Simulation summary

K2 O8 P2 Rb1 Tb1 (P-3m1, no. 164) was studied in r2SCAN, where its valence-band separation E<sub>v1</sub> − E<sub>v2</sub> equals 0.00 eV.
BaSr<sub>2</sub>CaS<sub>4</sub> (#10) was studied in r2SCAN+rVV10, where its valence-band separation E<sub>v1</sub> − E<sub>v2</sub> equals 0.00 eV.